DFT results

r2SCAN with semicore states run on amorphous InGaZnO4 of low density (4.75 g/cm³), O atom (bonded to 3 In at 2.03 to 2.15 Å), defect-free, quenched sample 6 (remark: such values missed their lab check; a learned potential made the glass) finished: quadrupole coupling C_Q of ¹⁷O = 5.91 MHz